DFT results

DFT-r2SCAN run on Cu substituting for Si at the (114)[1-10] symmetric tilt grain boundary in C11b WSi2, substituting on the most open Si site, one solute atom per 0.82 nm² (remark: not checked against measurements) finished: segregation energy from a substitutional site in bulk WSi2 (negative if bound) = -0.55 eV